Simulation summary

- Ta2WGe2 (P4/mbm): r2SCAN bulk modulus B0 217 GPa
- PdCoSn6 (R-3): HSE12 calculated Eg 0.00 eV
- ordered Ga0.8Al0.2P (I-4m2), under 1.5 GPa pressure: r2SCAN average volume per atom 20.0 Å3/atom
- Sr2Ag2PSb (P-6m2), (10-10) plane strained biaxially by +3%: r2SCAN (remark: doubtful: the gap is so narrow that the bands may be crossed or inverted) calculated Eg^dir 0.061 eV